DFT results

DFT (r2SCAN) predicts that the La-La pair (La_{Hf}–La_{Hf}) in o-HfO2 (Pca21, No. 29) (remark: the host may rearrange around La_Hf–La_Hf(+2); the host may rearrange around La_Hf–La_Hf(+1)) has a transition level above valence band (+2/+1) of -0.08 eV.
r2SCAN+rVV10 with HSE06 band edges predicts that a S-on-P substitution (S_{P}) in orthorhombic Sr3P4 (Fdd2, No. 43) (at (0.09, 0.17, 0.99) on the 16b Wyckoff position) has an emission width at 300 K (hole capture at charge -1) of 0.29 eV.
r2SCAN+rVV10 with HSE06 band edges gives Sb on Ge's site in CdIn2GeAs4 (I-42m) (in the growth that favours it most) a formation energy with Fermi level in mid gap of 0.43 eV.
r2SCAN with HSE06 band edges predicts that a K-on-Ba substitution (K_{Ba}) in monoclinic BaTe4O9 (C2/c, No. 15) (in the growth limit that most favours this defect) (remark: further charges may be stable) has a formation energy with Fermi level in mid gap of -0.15 eV.
DD-RSH-CAM gives O vacancy in Y4Al4O11 (P1) (site 1a at 0.22 0.84 0.71) (remark: The perfect crystal gains by a distortion that a defect or a carrier set off in another calculation, so it is probably unstable at 0 K, and these numbers are for the undistorted form) a transition level above valence band (-1/-2) of 2.83 eV and a transition level below conduction band (-1/-2) of 0.60 eV.
r2SCAN+rVV10 with HSE06 band edges predicts that antisite B on the Se sublattice (B_{Se}) in orthorhombic BaB2Se4 (Cccm, No. 66) (8l Wyckoff site, x = 0.25, y = 0.89, z = 0) (remark: further charges may be stable) has a unpaired electrons (charge +1) of 0.00, a unpaired electrons (charge 0) of 1 and a unpaired electrons (charge -3) of 0.00.
DFT (r2SCAN) gives the (110) facet of monoclinic BaSF (C2/m, No. 12) (Ba-terminated, with F beneath) a tensile surface stress averaged over directions of 0.2 N/m.
r2SCAN+rVV10 predicts that the (101) facet of tetragonal Ca8Sb5Te (I-4, No. 82) (Sb-terminated, with Ca and Sb beneath) has a work function of 4.58 eV.
r2SCAN with HSE06 band edges predicts that a N-on-O substitution (N_{O}) in rhombohedral KScO2 (R-3m, No. 166) (in the growth limit that most favours this defect) has a formation energy with Fermi level in mid gap of 1.80 eV.
r2SCAN+rVV10 with HSE06 band edges predicts that a vanadium-on-Ge substitution in monoclinic Ge3SeS2 (P21/m, No. 11) (2e site, x = 0.26, y = 0.25, z = 0.49, in the growth limit that most favours the defect) (remark: further charges may be stable) has a formation energy with Fermi level at valence band top (charge +2) of 1.69 eV, a formation energy with Fermi level at valence band top (charge +1) of 1.40 eV, a formation energy with Fermi level at valence band top (charge 0) of 1.35 eV, a formation energy with Fermi level at valence band top (charge -1) of 2.03 eV, a formation energy with Fermi level at valence band top (charge -2) of 2.60 eV and a formation energy with Fermi level at valence band top (charge -3) of 3.95 eV.
DFT (r2SCAN) gives orthorhombic BaNiO2 (Cmcm, No. 63) a calculated band gap of 0.85 eV.
r2SCAN+U gives monoclinic MgGa2V3O8 (C2/m, No. 12) a nearest neighbours (Ga–O) of 1.86 Å, a nearest neighbours (V–O) of 2.00 Å and a nearest neighbours (Mg–O) of 2.05 Å.
r2SCAN+U predicts that the (010) facet of orthorhombic MgNi2O3 (Immm, No. 71) (MgNi2O3-terminated, with MgNi2O3 beneath) has a moment within spheres of topmost atoms (Ni) of 1.66 μB.
r2SCAN with HSE06 band edges predicts that a Cl-on-O substitution (Cl_{O}) in rhombohedral CoBO3 (R-3c, No. 167) has a transition level above valence band (+1/0) of 2.21 eV and a transition level below conduction band (+1/0) of 1.05 eV.
DFT (r2SCAN) predicts that interstitial Na (Na_{i}) diffusion in rutile SnO2 (+1 charge state) has a migration barrier (along [0 0 1]) of 0.26 eV and a upper bound on the migration barrier (in all three dimensions) of 2.71 eV.
hybrid DFT (HSE06) gives the (103) facet of tetragonal CdP2 (P-terminated, with Cd beneath, from the bulk band edges) an electron affinity of 3.50 eV.
DFT (r2SCAN) gives the (10-11) surface of Mn3Ir (P63/mmc) (ending in 2 Mn over MnIr) a moment within spheres of topmost atoms (Mn) of 4.13 μB.
r2SCAN+rVV10 predicts that the (10-110) facet of rhombohedral Ca4MgTe5 (R-3m, No. 166) (Ca4MgTe5-terminated, with Ca4MgTe5 beneath, from the bulk band edges) has an ionization potential of 4.72 eV.
r2SCAN with HSE06 band edges gives interstitial Na in NaPr(SeO4)2 (P-1) (in equilibrium with the phases into which the crystal would decompose) (remark: further charges may be stable) a formation energy with Fermi level at valence band top (charge +1) of -2.25 eV.
r2SCAN+rVV10 with HSE06 band edges predicts that Li at an interstitial site (Li_{i}) in orthorhombic V2O5 (Cmcm, No. 63) (in equilibrium with the host's decomposition products) has a formation energy with Fermi level in mid gap of 0.01 eV.
r2SCAN+rVV10 with HSE06 band edges predicts that a Ce-on-In substitution (Ce_{In}) in orthorhombic InAsSe3 (Cmc21, No. 36) (remark: further charges may be stable) has a zero phonon line (hole capture at charge 0) of 0.41 eV, a relaxation energy (hole capture at charge 0) of 0.16 eV, an emission peak if radiative (hole capture at charge 0) of 0.24 eV and an emission width at 300 K (hole capture at charge 0) of 0.22 eV.
DFT (r2SCAN) predicts that the (100) facet of cubic Pd3In7 (Im-3m, No. 229) (terminated by 4 In, with 2 In beneath) has a work function of 4.19 eV.
r2SCAN+rVV10 predicts that the (010) surface of BaGa4Se7 (Pc) (ending in half a plane of Se over BaGaSe) has a surface energy of 0.64 J/m2.
r2SCAN+rVV10 gives monoclinic Sb2AsS2 (C2/m, No. 12) a formation energy of -0.22 eV/atom.